Computed values

Within HSE, an O vacancy with added S near the interface of amorphous SiO2 on amorphous InGaZnO4 (model 2) (1.7 Å into the amorphous SiO2 from interface 1) (remark: one site in one model; a metastable level; this method missed its lab check) is found to have a defect level (+2/+1) above EV of a-InGaZnO₄ of 2.18 eV and a defect level (+1/0) above EV of a-InGaZnO₄ of 0.76 eV.